Crystal; Symmetry; System; Functional; Remark; Result
(0001) face of ruthenium with 25% of its hcp hollows filled by oxygen in a 2×2 superstructure; -; "surface Ru atom (bonded to O and 9 Ru, and to Sn of the adsorbate; 1.1 Å below the adsorbate-free surface's top heavy atom; one of 2 alike) beside reacted Sn(NMe2)4 (split into C6H18N3Sn (on Ru) and C2H6N (on Ru)), adsorbed at a surface density of 0.99 × 10¹⁴ per cm²"; r²SCAN ΔSCF on r²SCAN+rVV10 geometries; "its lab check passed, but had no case like this; other products may be lower"; "core-level Ru 3d5/2 binding energy (from the Fermi level, calibrated to one measured line) 279.96 eV; core-level Ru 3d5/2 binding-energy shift (relative to the substrate's own line) -0.04 eV; initial-state part of the Ru 3d5/2 shift (relative to the substrate's own line) 0.00 eV; final-state (screening) part of the Ru 3d5/2 shift (relative to the substrate's own line) -0.04 eV"
reaction Al(CH3CH(CH2)CH3)2* → Al(CH3CH(CH2)CH3)* + CH3CH(CH2)CH3* on Al-terminated RuAl(100); -; -; harmonic transition-state theory on rev-vdW-DF2; this method missed its lab check on barriers; "log10 of the forward rate constant in s⁻¹ (200 °C) 6.8; log10 of the forward rate constant in s⁻¹ (300 °C) 7.9; log10 of the forward rate constant in s⁻¹ (400 °C) 8.7; log10 of the backward rate constant in s⁻¹ (300 °C, per site at unit coverages) 9.7"
Si-Si oxidation in SiH(SiH₃)₂-SiH₃ (Si cluster model) by aqueous H₂O₂ + NH₃; -; 3 extra explicit H2O, preassociated etchant at 1 mol/L, multistep oxidation; B3LYP-D4/C-PCM; this method missed its lab check; Gibbs energy rise at 25 °C (between the two points that set ωB97M-V's barrier) 87.4 kJ/mol
quartz (silicon dioxide); P3₂21; defect pair of fluorine substituting for oxygen and aluminum substituting for silicon, charge +1, spin 1/2, about C1 symmetry, nucleus: Si with 4 O at 1.59 to 1.65 Å, 1.65 Å from the atom with the most spin; r²SCAN on HSE06 geometries; HSE06, which gave the structure, may spread the hole too far; net spin on the atom (in its Voronoi cell) -0.010 electrons
wolfram (W); Pm3̄n; -; r2SCAN; -; bulk modulus (uniform strain with no internal relaxation) 316 GPa
CH₂NH₂(a) → CH₂(a) + NH₂(a), TiN(100), N/Ti termination; -; -; r²SCAN+rVV10//rev-vdW-DF2; not checked against measurements; reaction energy (each species adsorbed separately) 0.70 eV
gas-phase reaction InH2(tBu) → InH3 + Me2C=CH2; -; -; ωB97M-V//PBE0-D3(BJ); not checked against measurements; "activation enthalpy at 298 K (one step) 150.1 kJ/mol; Gibbs energy of activation at 298 K and 1 bar (one step) 155 kJ/mol; Gibbs energy of activation at 500 K and 1 bar (one step) 158 kJ/mol; Gibbs energy of activation at 700 K and 1 bar (one step) 161 kJ/mol"
C; Fd-3m; Hf on C's site, neutral, 1e20 defects/cm³; HSE06 (partly with r²SCAN force constants) + T-matrix and Boltzmann transport; "the same calculation in r2SCAN missed its lab check; from a small supercell, whose images affect the defect strongly"; "lattice thermal conductivity at 200 K 439 W/(m K); lattice thermal conductivity at 400 K 375 W/(m K); lattice thermal conductivity at 600 K 360 W/(m K)"